DFT results

Crystal, Method, Remark, ΔrH(298 K) [kJ mol⁻¹], Gibbs free energy change for the reaction at 100 °C and 1 bar [kJ mol⁻¹], Gibbs free energy change for the reaction at 200 °C and 1 bar [kJ mol⁻¹], Gibbs free energy change for the reaction at 300 °C and 1 bar [kJ mol⁻¹], Gibbs free energy change for the reaction at 400 °C and 1 bar [kJ mol⁻¹]
the gas-phase ligand exchange ScCp2Cl + AlH3 → ScHCp2 + AlH2Cl, ωB97M-V//ωB97X-D3(BJ), not checked against measurements, 50.0, 45.5, 44.1, 42.6, 41.1